First-principles data

Task: estimate the r2SCAN+rVV10//rev-vdW-DF2 result for the reaction Ru(chd)(CO)3* → Ru(CO)3* + chd* on Ru(10-11) (chd: 1,3-cyclohexadiene) (remark: the same calculation in rev-vdW-DF2 missed its lab check; the saddle has no imaginary mode on a rigid slab; the barrier may be too low, as DFT didn't follow the whole path; an earlier saddle may be higher).
Answer: activation barrier from the adsorbed reactant 0.29 eV and energy of the transition state relative to the gas-phase reactant -4.93 eV

Q: What does HSE06+rVV10 on r2SCAN+rVV10 geometries give for single Sb atom on free-standing ML 1H-WSe2 with one empty Se column (remark: not checked against measurements)?
A: The barrier to pass through the sheet from where it lands is 2.45 eV.

Task: estimate the HSE06 result for a Ga self-interstitial in GaP (in its lowest form at each charge) (remark: not checked against measurements).
Answer: isotropic principal value of the elastic dipole (positive if it expands the crystal) (charge +2, Fermi level at the valence band top) 12.3 eV

Q: What does BEEF-vdW on rescaled rev-vdW-DF2 geometries give for Nb(110) with one top-layer Nb atom replaced by Hf (remark: the same calculation in rev-vdW-DF2 missed its lab check on pure metals)?
A: The substitution energy (Hf taken from solid Hf, Nb returned to solid Nb) is -0.13 eV and the segregation energy (from the like site 4.6 Å deep, negative if this site is favored) is -0.36 eV.

Task: estimate the HSE06 result for O-site Te in baddeleyite-type HfO2 (in its lowest form at each charge) (remark: the supercell may bias an open shell's anisotropy; not checked against measurements).
Answer: slope of the formation energy with tensile biaxial strain in the (001) plane (charge -1, Fermi level at the valence band top) -499 meV/% and slope of the formation energy with tensile strain under uniaxial stress along [100] (charge -1, Fermi level at the valence band top) -133 meV/%

Task: estimate the DD-RSH-CAM result for Dy-site Ge in cubic Dy2O3 (on the 8a site with 6 O neighbours at a mean 2.28 Å) (remark: the host's gap may be too wide; this method missed its lab check; 4f levels left out).
Answer: transition level above valence band (+1/-1) 4.90 eV and transition level below conduction band (+1/-1) 1.84 eV

Task: estimate the ωB97M-V/SMD//B3LYP-D4 result for the first transition state in the aqueous cleavage of the Si-O bond of Si(CH2SiH3)(OH)2-OSiH3 (a cluster model of a low-k film or a silane's monolayer) by H3PO4 (3 further explicit waters, etchant at 1 mol/L, associative path; at this point: Si-O forms).
Answer: Si-O Wiberg bond order (bond to the leaving group) 0.63, intrinsic atomic orbital charge on the central Si 1.79 e, intrinsic atomic orbital charge on the leaving O -1.03 e and Si-O Wiberg bond order (forming bond) 0.24

Q: What does PBE0-D3(BJ)//ωB97X-D3(BJ) give for the gas-phase dissociation Zn(nBu) → Zn + nBu (remark: not checked against measurements)?
A: The bond dissociation energy at 0 K is 0.49 eV.

Q: What does LAK + Boltzmann transport with a constant relaxation time give for PtGe2 (space group Pnnm) (r2SCAN structure, axes c < a < b) (remark: the same calculation in r2SCAN missed its lab check on Hall coefficients for a constant mean free path)?
A: The ordinary weak-field Hall coefficient at 295 K (negative if electron-like) (field along a) is 6.88 ×10⁻¹⁰ m³/C, the ordinary weak-field Hall coefficient at 295 K (negative if electron-like) (field along b) is 3.58 ×10⁻¹⁰ m³/C, the ordinary weak-field Hall coefficient at 295 K (negative if electron-like) (field along c) is 4.94 ×10⁻¹⁰ m³/C and the ordinary weak-field Hall coefficient at 295 K (negative if electron-like) (averaged over directions) is 5.13 ×10⁻¹⁰ m³/C.

Q: What does ωB97M-V//ωB97X-D3(BJ) give for the gas-phase ligand exchange Ru(C2H5)Cp(CO)2 + SiH2Cl2 → RuHCp(CO)2 + SiHCl2CH2CH3?
A: The Eckart tunneling factor at the highest transition state (100 °C) is 1, the Eckart tunneling factor at the highest transition state (200 °C) is 1, the Eckart tunneling factor at the highest transition state (300 °C) is 1 and the Eckart tunneling factor at the highest transition state (400 °C) is 1.

Task: estimate the PBEsol result for the fcc Ag Σ13(431)[-111] STGB (remark: the same calculation in r2SCAN missed its lab check).
Answer: grain boundary energy 0.638 J/m²

Q: What does ωB97X-D3(BJ) give for gaseous Co(NH2)⁺ (quartet, cation of: amidocobalt)?
A: The Co-N distance is 1.776 Å.

Q: What does harmonic transition-state theory on r2SCAN+rVV10//rev-vdW-DF2 give for the reaction AlH(CH3)2Cl* + TiCl3* → Al(CH3)2Cl* + TiHCl3* on Al-terminated Al3Ti(110) (remark: the same calculation in rev-vdW-DF2 missed its lab check on barriers; may include the slab's own magnetism; further bonds break past the saddle)?
A: The log10 of the forward rate constant in s⁻¹ (200 °C, per site at unit coverages) is 5.4, the log10 of the forward rate constant in s⁻¹ (300 °C, per site at unit coverages) is 6.8 and the log10 of the forward rate constant in s⁻¹ (400 °C, per site at unit coverages) is 7.7.

Q: What does r2SCAN+rVV10 give for the reaction [C6H6N]* + Zr(NMe2)4 → NMe2* + [C6H6N]Zr(NMe2)3* (Zr(NMe2)4 = tetrakis(dimethylamido)zirconium) at a full inhibitor layer of aniline (bound by aniline → C6H6N* + ½ H2; 4.5 per nm²), less one molecule per cell, on pristine (100) surface of TiN (1.78 nm² cell) (remark: an unconfirmed saddle)?
A: The Bader charge of the reacting Ti atom at the transition state is 1.91 e and the Bader charge of the reacting Zr atom at the transition state is 2.33 e.

Q: What does scalar-relativistic ωB97M-V give for a free pair of neutral argon and strontium atoms (lowest electronic state found, relative to the separate atoms) (remark: not checked against measurements)?
A: The interaction energy (0.6 Å apart) is 742.8 eV, the interaction energy (0.7 Å apart) is 469.2 eV, the interaction energy (0.8 Å apart) is 311.2 eV, the interaction energy (0.9 Å apart) is 209.5 eV, the interaction energy (1 Å apart) is 142.0 eV and the interaction energy (1.1 Å apart) is 97.97 eV.

Task: estimate the optB88-vdW//rev-vdW-DF2 result for decomposition of adsorbed CNH to adsorbed NH and adsorbed atomic carbon on Si-terminated Mo5Si3(110) (remark: the same calculation in rev-vdW-DF2 missed its lab check).
Answer: activation barrier from the adsorbed reactant 1.42 eV